{"compound": "AgN4NaTa2", "space_group": "P1", "system": "at 4 GPa", "method": "r²SCAN", "lattice constant a [Å]": 5.760, "lattice parameter b [Å]": 5.767, "unit cell dimension c [Å]": 11.39, "calculated density [g/cm3]": 7.802, "average distance from each atom to its closest neighbor [Å]": 2.034, "minimum first-shell coordination distance d_min of Na [Å]": 2.331}
{"compound": "Pb3Zn4S7", "space_group": "Cm", "method": "HSE", "calculated density [g/cm3]": 5.184, "average distance from each atom to its closest neighbor [Å]": 2.426, "lattice constant a [Å]": 13.27, "lattice parameter b [Å]": 3.966, "unit cell dimension c [Å]": 13.49, "conventional-cell β [°]": 90.58}